crystal & symmetry & case & theory & remark & result \\
\hline
adsorbed RhH(CO)4 on Rh(111) with preadsorbed O at 10.2 atoms/nm² & - & 1.57 nm² cell & optB88-vdW//rev-vdW-DF2 & the same calculation in rev-vdW-DF2 missed its lab check on clean surfaces; it may split as it lands; a bond is so stretched that an adsorbate may be little more than its pieces; an adsorbed state may be short-lived; the clean surface was searched harder than the layer; the clean surface's cell may differ in width & change in adsorption energy from the clean surface (positive if weaker) 2.07 eV \\
amorphous indium-zinc oxide (1:3 In:Zn) & - & In atom (bonded to 5 O; 3.41 Å from the defect) at two interstitial H from a split H2 (charge 0; as one H on metal and a hydroxyl; the metals nearest to either H are Zn at 1.6 Å, Zn at 1.7 Å, Zn at 2.5 Å, Zn at 2.5 Å and In at 2.7 Å) & HSE06 on r²SCAN geometries & such values missed their lab check, which had only other elements; a learned potential made the glass; includes a lasting rearrangement of the glass & quadrupole coupling C_Q of ¹¹⁵In 239 MHz \\
non-crystalline In–Ga–Zn oxide with [In]:[Ga]:[Zn] = 1:1:4 & - & Zn atom (bonded to 4 O; 3.02 Å from the defect) at an O vacancy (charge 0; the missing O was bonded to 4 Zn; nearest metals Zn at 1.6 Å, Zn at 1.9 Å, Zn at 1.9 Å, Zn at 3.0 Å and In at 3.6 Å) & r²SCAN & such values missed their lab check; a learned potential made the glass & quadrupole coupling C_Q of ⁶⁷Zn 30.3 MHz; field-gradient asymmetry η 0.43 \\
gas-phase reaction of ZrCl4 with (CH3)2NNH2 to form Zr(CH3N(CH3)NH)Cl3 by proton transfer and HCl elimination & - & - & ωB97M-V//ωB97X-D3(BJ) & this method missed its lab check on transition metals' reaction enthalpies & reaction enthalpy at 298 K 4.0 kJ/mol; Gibbs energy of reaction at 100 °C and 1 bar 12.3 kJ/mol; Gibbs energy of reaction at 200 °C and 1 bar 14.6 kJ/mol; Gibbs energy of reaction at 300 °C and 1 bar 16.8 kJ/mol; Gibbs energy of reaction at 400 °C and 1 bar 18.8 kJ/mol \\
α-cristobalite SiO2(101) surface with 4.9 single silanol groups per nm² & - & loss peak (mostly the O-H stretch of hydrogen-bonded OH bonded to Hf and Si) in the infrared difference spectrum (after less before, reacting groups only, field normal to the surface, 20 cm-1 line width) of the step O-HfI3* + H2S → O-HfI2(SH)* + HI (earlier: HfI4 binds at O-H and loses I as HI), 1.6 nm² cell & r²SCAN+rVV10 & such values missed their lab check in r2SCAN+rVV10; the product may have lower forms & harmonic wavenumber 3491 cm-1 \\
amorphous Ga-Zn oxide (Ga:Zn = 2:1) & - & Ga atom (bonded to 4 O; 2.70 Å from the defect) at interstitial H (charge -1; as H on metal; nearest metals Ga at 1.6 Å, Ga at 2.7 Å, Zn at 2.8 Å, Zn at 3.0 Å and Ga at 3.0 Å) & LAK on r²SCAN geometries & such values missed their lab check; a learned potential made the glass; usually not the lowest form at this charge; includes a lasting rearrangement of the glass & quadrupole coupling C_Q of ⁷¹Ga 30.7 MHz \\
gas-phase reaction of RuH2(PF3)3 with SiH2Cl2 giving the oxidative-addition product RuH2(SiH2Cl)Cl(PF3)3 & - & - & transition-state theory with Eckart tunneling on PBE0-D3(BJ)//ωB97X-D3(BJ) & the same calculation in ωB97M-V missed its lab check on rates; overstated, as the saddle lies below the reactants; may be far slower at low pressure & log10 of the rate constant in cm³ molecule⁻¹ s⁻¹ (100 °C, high-pressure limit) -12.2; log10 of the rate constant in cm³ molecule⁻¹ s⁻¹ (200 °C, high-pressure limit) -13.1; log10 of the rate constant in cm³ molecule⁻¹ s⁻¹ (300 °C, high-pressure limit) -13.7; log10 of the rate constant in cm³ molecule⁻¹ s⁻¹ (400 °C, high-pressure limit) -14.0 \\
amorphous In-Zn oxide (In:Zn = 2:1) & - & Zn atom (bonded to 4 O; 2.98 Å from the defect) at interstitial H (charge +1; as a hydroxyl; nearest metals Zn at 2.4 Å, Zn at 2.6 Å, In at 2.7 Å, In at 2.9 Å and In at 2.9 Å) & HSE06 on r²SCAN geometries & such values missed their lab check; a learned potential made the glass & quadrupole coupling C_Q of ⁶⁷Zn -24.6 MHz \\
(Cl_S)_2 complex on adjacent sites across the thickness of a free-standing 2H-WS2 single layer & - & - & rev-vdW-DF2 & a lower bound, as the guest's own compounds aren't counted; not checked against measurements & formation energy when neutral (W-rich, with Cl from Cl2 gas) 0.08 eV; formation energy when neutral (S-rich, with Cl from Cl2 gas) 2.57 eV \\
greenockite (cadmium monosulfide) & - & vanadium replacing cadmium & DD-RSH-CAM & less sure for a partly filled d or f shell; this method missed its lab check & transition level above valence band (+1/0) 1.93 eV; transition level below conduction band (+1/0) 0.88 eV \\
Re(0001) surface, no adsorbates or surface termination groups & - & reaction N2H4 → NH2* + NH2* (dissociative adsorption), 1.05 nm² cell & r²SCAN+rVV10 & not checked against measurements & adsorption energy before reaction (negative if bound) -1.73 eV; reaction energy (from the separated reactants to the product) -3.82 eV \\
amorphous indium-gallium oxide (3:1 In:Ga) & - & O atom (bonded to 4 In; 2.95 Å from the defect) at an O vacancy (charge +2; the missing O was bonded to 2 In and 1 Ga; nearest metals Ga at 2.1 Å, In at 2.5 Å, In at 2.7 Å, In at 3.1 Å and In at 3.2 Å) & LAK on r²SCAN geometries & such values missed their lab check; a learned potential made the glass; the sign means little, as η is near 1 & quadrupole coupling C_Q of ¹⁷O 4.77 MHz \\
alpha-beryllium monoxide & - & beryllium vacancy, net spin 2 μB at charge 0 and 1 μB at charge -1 & DD-r²SCAN & - & transition level above valence band (0/-1) 2.96 eV; transition level below conduction band (0/-1) 8.75 eV \\
ferroelectric orthorhombic hafnium(IV) oxide & - & fluorine–magnesium defect pair (F(O)–Mg(Hf)), charge 0, spin 1/2, on the O site with 3 Hf at a mean 2.10 Å, about C1 symmetry, nucleus: O with 3 Hf at 2.02 to 2.21 Å, 2.6 Å from the atom with the most spin & r²SCAN on HSE06 geometries & this charge is never the stable one; the electron may be partly the host's own; in a test radical the isotropic part was over 25% off the all-electron value & isotropic ¹⁷O hyperfine coupling a -16.5 MHz; axial ¹⁷O hyperfine coupling b (A∥ = a + 2b) -14.3 MHz \\
amorphous InGaZnO4 of low density (5.53 g/cm³) & - & O atom (bonded to 2 Ga and 1 Zn; to 1 In, 2 Ga and 1 Zn without the defect; 1.48 Å from the defect) at an O vacancy (charge +2; the missing O was bonded to 1 In, 1 Ga and 2 Zn; nearest metals Zn at 1.5 Å, Ga at 2.3 Å, In at 2.4 Å, Ga at 3.2 Å and Zn at 3.3 Å) & r²SCAN & not checked against measurements; a learned potential made the glass; without the cell's charged background, about 0.2 eV higher per unit of positive charge; with the core hole its sign may differ & initial-state O 1s binding-energy shift (relative to its element's mean in the defect-free film) 0.69 eV; initial-state O 1s binding-energy shift (relative to the same atom without the defect) 0.68 eV \\
bare Pt(111) & - & C atom (in CH3; bonded to 3 H, and to Pt of the surface) of reacted SiMe3(NHSiMe3) (split into C5H16NSi2 (on Pt) and CH3 (on Pt)), coverage 0.94 per nm² & RPBE ΔSCF on r²SCAN+rVV10 geometries & not checked against measurements; other products may be lower & core-level C 1s binding-energy shift (relative to C bonded to 3 H and Si in gaseous SiMe3(NHSiMe3), after adding the adsorbate-free surface's work function) -0.72 eV \\
diamond-cubic germanium & Fd-3m, cubic & nitrogen–oxygen defect pair (N(Ge)–O(i)), at the measured lattice, charge 0, spin 1/2, about C1 symmetry, nucleus: Ge with 4 Ge at 2.45 Å, 4.03 Å from the atom with the most spin, the higher in isotropic coupling's size of 2 such & r²SCAN on HSE06 geometries & - & net spin on the atom (in its Voronoi cell) 0.035 electrons \\
Ta at the Σ = 9 (114)[1-10] symmetric tilt grain boundary in fcc Cu & - & 0.92 solute atoms per nm² & r²SCAN & this method missed its lab check; a lower structure may exist & segregation energy from its most stable site in bulk Cu (negative if bound) (most stable site) -0.60 eV \\
amorphous gallium-zinc oxide (5:1 Ga:Zn) & - & O atom (bonded to 3 Ga; 3.57 Å from the defect) at an O vacancy (charge 0; the missing O was bonded to 1 Ga and 2 Zn; nearest metals Ga at 1.5 Å, Zn at 1.6 Å, Zn at 2.5 Å, Ga at 3.2 Å and Ga at 3.5 Å) & HSE06 on r²SCAN geometries & such values missed their lab check; a learned potential made the glass & quadrupole coupling C_Q of ¹⁷O 5.72 MHz \\
ferroelectric lithium metaniobate & R3c, rhombohedral & bromine replacing oxygen, in the growth that favours it most, with chemical potentials relative to the elements of -1.47 eV for Br and -3.56 eV for O & r²SCAN with HSE06 band edges + a polaron self-interaction correction & not checked against measurements & formation energy with Fermi level at valence band top (charge 0) 3.19 eV \\
dissociation of adsorbed SiHCl3 into adsorbed SiHCl2 and adsorbed Cl on Ni-terminated δ-Ni2Si(100), axes ordered b < a < c, at a PF3 precoverage of 2.9 nm⁻² & - & 1.05 nm² cell & rev-vdW-DF2 & the layer rearranges into a higher form than its reference, and a lower one may exist & Cl-Si distance in the transition state (breaking bond) 3.27 Å; magnitude of the transition state's imaginary frequency (rigid slab) 63 cm-1; net Bader charge on the adsorbate in the transition state -0.45 e; zero-point correction to the forward barrier -0.01 eV \\
AlCl3 adsorbed on Al-terminated D023-ZrAl3(110) & - & - & r²SCAN+rVV10//rev-vdW-DF2 & the same calculation in rev-vdW-DF2 missed its lab check & adsorption energy (negative if bound) -2.31 eV; formation energy (against Al(s), HCl(g) and H2(g)) -5.43 eV \\
reaction SiF3-OAl(OH)2(H2O) + H2O assisted by H3PO4 (aqueous Si–O cleavage, Al silicate cluster model) & - & 3 further explicit waters, etchant at 1 mol/L, associative path & r²SCAN-D4/SMD//B3LYP-D4 & this method missed its lab check; includes the metal's uptake of water; the metal may hold too few waters; forms with a further bridge, which can be much lower, were left out & Gibbs energy of the reactant complex relative to the separated reactants (25 °C) -48.9 kJ/mol; Gibbs energy of the first transition state relative to the separated reactants (Si-O forms and H transfer, 25 °C) -15.3 kJ/mol; Gibbs energy of the first intermediate relative to the separated reactants (adduct, 25 °C) -35.8 kJ/mol; Gibbs energy of the second transition state relative to the separated reactants (Si-O forms and H transfer, 25 °C) -1.2 kJ/mol; Gibbs energy of the second intermediate relative to the separated reactants (adduct, 25 °C) -36.7 kJ/mol; Gibbs energy of the third intermediate relative to the separated reactants (adduct, 25 °C) -33.9 kJ/mol \\
perovskite CaTiO3 where K substitutes for 1 Ca and Ta substitutes for 1 Ti, per 8 formula units & - & one quasi-random cell, stress-free, space group P1, pseudocubic axes a ≤ b ≤ c, single domain at 0 K and fixed strain & LDA & the same calculation in r2SCAN+rVV10 missed its lab check; the perovskite cell's tilts and polarity may come from its cation order; the cell is polar, so this may be a frozen ferroelectric's response; r2SCAN+rVV10 overestimates undoped CaTiO3's permittivity & lowest principal static permittivity 103; middle principal static permittivity 160; highest principal static permittivity 386 \\